At the r²SCAN level, the VAgRb2Te4 (001) surface in Fddd, No. 70 shows a r2SCAN-calculated hydrogen adsorption energy ΔE_H of 0.514 eV. According to r²SCAN, NbAs in I41md has a r2SCAN-calculated hydrogen adsorption energy ΔE_H of -1.083 eV. According to r²SCAN, the CrMoP2 (011) surface in Pmn2_1, No. 31 (slab: large) has a r2SCAN-calculated hydrogen adsorption energy ΔE_H of -0.80 eV, a ΔE_ads(OH) at the r²SCAN level of -1.282 eV and a ΔE(H*) − ΔE(OH*) computed with r2SCAN of 0.48 eV. According to r²SCAN, the NbTa (110) surface in Pm-3m, No. 221 (slab: large) has a r2SCAN-calculated hydrogen adsorption energy ΔE_H of -1.11 eV, a r2SCAN-calculated sulfur adsorption energy ΔE_S of -3.49 eV and a hydrogen adsorption energy minus sulfur adsorption energy with the r2SCAN meta-GGA functional of 2.38 eV. At the r²SCAN level, the Pd7Mn3 (510) surface in C2/m, No. 12 shows a r2SCAN-calculated hydrogen adsorption energy ΔE_H of -0.53 eV, a r2SCAN-calculated oxygen adsorption energy ΔE_O of 0.04 eV and a hydrogen adsorption energy minus oxygen adsorption energy with the r2SCAN meta-GGA functional of -0.57 eV. According to r²SCAN, the IrTi3O (130) surface in Cmcm, No. 63 has a r2SCAN-calculated hydrogen adsorption energy ΔE_H of -1.06 eV, a ΔE_ads(CH3) at the r²SCAN level of -0.51 eV and a ΔE(H*) − ΔE(CH3*) computed with r2SCAN of -0.56 eV. At the r²SCAN level, the (10-10) surface of Ta5Al3C in P63/mcm shows a r2SCAN-calculated hydrogen adsorption energy ΔE_H of -0.902 eV. At the r²SCAN level, the MnNi2Ge (112) surface in I4/mmm, No. 139 (slab: large) shows a r2SCAN-calculated hydrogen adsorption energy ΔE_H of -0.75 eV, a r2SCAN-calculated chlorine adsorption energy ΔE_Cl of -1.53 eV and a hydrogen adsorption energy minus chlorine adsorption energy with the r2SCAN meta-GGA functional of 0.78 eV. According to r²SCAN, the 1T-titanium disulfide (0001) surface has a r2SCAN-calculated hydrogen adsorption energy ΔE_H of 0.37 eV. At the r²SCAN level, the InNiCe (11-21) surface in P-62m, No. 189 shows a r2SCAN-calculated hydrogen adsorption energy ΔE_H of -0.677 eV, a ΔE_ads(CO) at the r²SCAN level of -1.74 eV and a ΔE(H*) − ΔE(CO*) computed with r2SCAN of 1.07 eV. According to r²SCAN, the (112) surface of TiPtSi in Pnma (slab: large) has a r2SCAN-calculated hydrogen adsorption energy ΔE_H of -0.82 eV, a r2SCAN-calculated nitrogen adsorption energy ΔE_N of -1.66 eV and a hydrogen adsorption energy minus nitrogen adsorption energy with the r2SCAN meta-GGA functional of 0.832 eV. According to r²SCAN, the (0001) surface of Hf6CO2 in P-31m (slab: large) has a r2SCAN-calculated hydrogen adsorption energy ΔE_H of -1.03 eV.